Compound & Space group & Case & Method & Remark & Result \\
\hline
free pair of neutral magnesium and phosphorus atoms & - & lowest electronic state found, head-on collision, by centre-of-mass energy & scalar-relativistic LDA & not checked against measurements & distance of closest approach (at 1 eV) 1.811 Å; distance of closest approach (at 3 eV) 1.680 Å; distance of closest approach (at 10 eV) 1.436 Å; distance of closest approach (at 30 eV) 1.121 Å; distance of closest approach (at 100 eV) 0.812 Å; distance of closest approach (at 300 eV) 0.595 Å \\
gas-phase reaction MoOF4 + Si(OH)3(Si(OH)3) → MoO(Si(OH)3)F3 + SiF(OH)3 & - & second reactant: a molecular model of an oxygen vacancy, which is an Si-Si bond; surface modeled: silica & CCSD(T)//ωB97X-D3(BJ) & not checked against measurements & reaction enthalpy at 298 K -97.8 kJ/mol \\
acetic acid adsorbed on bare Si(100), with buckled dimers (p(2×2)) & - & coverage 0.85 per nm², intact & r2SCAN+rVV10 & - & net Bader charge on the adsorbate -1.30 e; vacuum level shift on adsorption 0.02 eV \\
Hf(OMe)4 adsorbed on amorphous SiO2 with 2.1 OSiMe3 and 2.1 OH per nm² & - & coverage 0.69 per nm², intact & r2SCAN+rVV10 & one small patch, and a learned potential made the glass; the surface is metastable, as it has a lower form; at best metastable, as a reacted form is lower in r2SCAN+rVV10 & net Bader charge on the adsorbate -0.02 e; vacuum level shift on adsorption 0.09 eV \\
gaseous MoCl4(NH2)⁻ & - & triplet, anion of: amidotetrachloromolybdenum & ωB97X-D3(BJ) & - & largest Cl-Mo-N angle 117 degrees \\
SiC & #186 & 4H polytype, in biaxial tension in (11-20), equal strains in the plane, free along its normal & DFT (r2SCAN) & - & volume change (at 12% biaxial strain) 23.7 %; volume change (at 14% biaxial strain) 28.2 %; volume change (at 16% biaxial strain) 32.7 %; volume change (at 18% biaxial strain) 37.4 %; volume change (at 20% biaxial strain) 42.2 % \\
the gas-phase reaction AsH2(iBu) → AsH2 + iBu & - & - & ωB97M(2)//PBE0-D3(BJ) & - & bond dissociation enthalpy at 298 K 263.1 kJ/mol \\
Ge4Se3S & #2 & Cu(Ge), an ordered alloy, on the 2i site with 1 S + 2 Se neighbours at a mean 2.53 Å & DD-RSH-CAM & this method missed its lab check & highest stable charge 0.00 e; lowest stable charge -1 e \\
free pair of neutral sodium and phosphorus atoms & - & lowest electronic state found, relative to the separate atoms & scalar-relativistic Hartree-Fock & not checked against measurements & interaction energy (0.1 Å apart) 12207.4 eV; interaction energy (0.125 Å apart) 8575.1 eV; interaction energy (0.15 Å apart) 6332.3 eV; interaction energy (0.2 Å apart) 3749.5 eV; interaction energy (0.25 Å apart) 2364.0 eV; interaction energy (0.3 Å apart) 1569.1 eV \\
Ru(0001) with adsorbed RuO(OH) & - & - & rev-vdW-DF2 & - & net Bader charge on the adsorbate -0.67 e; work function change on adsorption (one adsorbate per 1.02 nm²) -0.20 eV; highest harmonic wavenumber of the adsorbate 3588 cm-1 \\
the gas-phase dissociative electron attachment e⁻ + Sn(OH)(dmap) → Sn(dmap) + OH⁻ & - & dmap: 1-dimethylamino-2-propoxo & r2SCAN-D4//ωB97X-D3(BJ) & not checked against measurements & thermochemical threshold energy at 0 K 2.45 eV \\
O interstitial in amorphous In-Zn-O (In:Zn = 5:1) & - & at a site where it rests at charge 0 as a peroxide ion, with O bonded to In at 2.13 Å, In at 2.21 Å, and O bonded to In at 2.14 Å, In at 2.33 Å, In at 2.63 Å, Fermi level at the conduction band minimum, against ½O2 & DFT (r2SCAN) & a learned potential made the glass; not checked against measurements, and a related check on crystals missed; one site in one model & formation energy (charge 0) 0.63 eV; formation energy (charge -2) 0.28 eV \\
amorphous oxide of In and Ga in the atomic ratio 1:2 & - & O atom (bonded to 3 In and 1 Ga; 3.40 Å from the defect) at interstitial H (charge +1; as a hydroxyl; nearest metals Ga at 2.3 Å, In at 2.5 Å, Ga at 2.7 Å, Ga at 2.8 Å and In at 3.1 Å) & DFT (r2SCAN) & such values missed their lab check; a learned potential made the glass & quadrupole coupling C_Q of ¹⁷O 1.37 MHz; field-gradient asymmetry η 0.21 \\
gas-phase reaction TiI4 → TiI3 + I & - & - & ωB97M-V//PBE0-D3(BJ) & unsure, as CCSD(T) disagrees & bond dissociation enthalpy at 298 K 189.7 kJ/mol; Gibbs energy of reaction at 298 K and 1 bar 144 kJ/mol; Gibbs energy of reaction at 500 K and 1 bar 112 kJ/mol; Gibbs energy of reaction at 700 K and 1 bar 80 kJ/mol \\
InGaZnO4 with an amorphous structure & - & Zn atom (bonded to 4 O and 1 H; to 5 O without the defect; 1.75 Å from the defect) at an O vacancy holding one H (charge -1; as H on metal; the missing O was bonded to 1 In, 1 Ga and 1 Zn; nearest metals In at 1.5 Å, Ga at 1.6 Å, Ga at 2.6 Å, Ga at 3.5 Å and Ga at 3.6 Å) & LAK on r2SCAN geometries & such values missed their lab check; a learned potential made the glass; the structure isn't a minimum in HSE06; metals trap two of the electrons, and in HSE06 such forms are almost never as stable as charge +1 & quadrupole coupling C_Q of ⁶⁷Zn 7.4 MHz \\
gas-phase reaction MoO(NMe2)4 → Mo(O)H(NMe2)3 + MeN=CH2 & - & - & transition-state theory on ωB97M(2)//PBE0-D3(BJ) & not checked against measurements & log10 of the high-pressure rate constant in s⁻¹ (200 °C) -6.9; log10 of the high-pressure rate constant in s⁻¹ (300 °C) -3.5; log10 of the high-pressure rate constant in s⁻¹ (400 °C) -1.1 \\
polar orthorhombic (Pca21) Hf0.5Zr0.5O2 with Sm on 6.25% of the cation sites and compensating vacancies on 1.56% of the O sites & - & stress-free, one quasi-random Hf15Zr15Sm2O63 cell, single domain, axis 1 the long one and 3 along the polarization as counted from fluorite & hybrid DFT (HSE06) & not checked against measurements & elastic constant C44 88 GPa; elastic constant C55 74 GPa; elastic constant C66 111 GPa \\
AlN & P63mc & I1 stacking fault on (0001), under 3% tensile strain along the plane's normal, counting the work against that constant stress & PBEsol on r2SCAN geometries & - & step in an electron's potential energy across the fault (going towards the cation face) -0.198 eV \\
cuprite (Cu2O) & - & S(O) & DFT (r2SCAN) & - & Bader charge of the S atom (defect charge 0) -0.73 e \\
gaseous HfCl(NH2)3⁺ & - & doublet, cation of: triamidochlorohafnium & ωB97X-D3(BJ) & - & lowest Hirshfeld spin population on one amido ligand 0.01; highest Hirshfeld spin population on one amido ligand 0.53 \\
amorphous mixed oxide of indium, gallium and zinc in the atomic proportions 4:1:1 & - & H atom (of a hydroxyl; nearest O at 0.984 and 1.95 Å; its O has In at 2.12 Å (which has 6 O), In at 2.20 Å (6 O), In at 2.38 Å (6 O)) at interstitial H (charge +1; as a hydroxyl; nearest metals In at 2.7 Å, In at 2.7 Å, In at 2.8 Å, In at 3.0 Å and In at 3.1 Å) & LAK on r2SCAN geometries & such values missed their lab check, which had only other elements; a learned potential made the glass; the structure isn't a minimum in HSE06; includes a lasting rearrangement of the glass & quadrupole coupling C_Q of ²H 0.234 MHz; field-gradient asymmetry η 0.03 \\
gaseous OCHCHCO & - & 10 Pa in 100 Pa of N2 & unimolecular rate theory on ωB97M-V//PBE0-D3(BJ) & this method missed its lab check on main-group rates; faster routes may be missing; the fastest channel needs a change of spin, so may be far slower; a species has a lower, rearranged form & log10 of an upper bound on the total one-step unimolecular decomposition rate in s⁻¹ (100 °C) -27.3; log10 of an upper bound on the total one-step unimolecular decomposition rate in s⁻¹ (200 °C) -18.2; log10 of an upper bound on the total one-step unimolecular decomposition rate in s⁻¹ (300 °C) -12.4; log10 of an upper bound on the total one-step unimolecular decomposition rate in s⁻¹ (400 °C) -8.4; temperature at which an upper bound on the total one-step unimolecular decomposition rate reaches 0.01 s⁻¹ 680 °C \\
clean W(110) & - & reaction Hf(NMe2)4 → C8H23HfN4* + H* (by C-H scission; Hf(NMe2)4 = tetrakis(dimethylamido)hafnium) at a full inhibitor layer of pyrrole (bound by pyrrole → C4H4N* + ½ H2; 4.7 per nm²), 1.48 nm² cell, gas at 10 Pa & transition-state theory on optB88-vdW//r2SCAN+rVV10 & not checked against measurements; a product has no bond to the surface, and might desorb; an unconfirmed saddle; assumes that the H is carried off; with estimated vibrations & log10 of the net rate per site in s⁻¹, ignoring competing reactions (150 °C) -15.2; log10 of the net rate per site in s⁻¹, ignoring competing reactions (250 °C) -13.6; log10 of the net rate per site in s⁻¹, ignoring competing reactions (350 °C) -12.5 \\
phosphosilicate glass (PSG) with P:Si = 1:8 (Si32P4O74 model) & - & reaction P-O + HCl → P-Cl + H-O of one molecule with one P-O bond, at one 1.57 Å bond picked as typical, with the attacked P bonded to 4 O, and the leaving O to 1 P and 1 Si at an angle of 134° to the bond & transition-state theory on r2SCAN+rVV10 & not checked against measurements; the glass is a bond-switching model; rough, as the saddle's unstable mode wasn't resolved; no tunnelling or back reaction & log10 of the prefactor in s⁻¹ (including the zero-point term, 25 °C) 10.9; log10 of the rate constant in s⁻¹ (once the molecule is beside the bond, 400 °C) -8.0; log10 of the rate per bond in s⁻¹ (in equilibrium with the gas at 1 bar, 400 °C) -11.8; log10 of the prefactor in s⁻¹ (including the zero-point term, 400 °C) 11.4; log10 of the rate constant in s⁻¹ (once the molecule is beside the bond, 900 °C) 0.4; log10 of the rate per bond in s⁻¹ (in equilibrium with the gas at 1 bar, 900 °C) -4.4 \\